HSE06 at r²SCAN's lattice gives Na<sub>Ga</sub> in GaN (charge 0, Cs but nearly C3v symmetry, local vibrational mode: the 2nd highest of 4, mainly a stretch of N-Na, in a phonon gap) (remark: its lab check passed, but had no case like this) a harmonic wavenumber of 496 cm⁻¹.
HISS predicts that O<sub>i</sub> in hexagonal La<sub>2</sub>O<sub>3</sub> (spin state with total moment 1 μB for defect charge +1 and 0 μB for defect charge 0) (remark: one charge is never the lowest (negative U); such values missed their lab check) has a vertical emission energy for radiative electron capture at charge state +1 of 3.54 eV.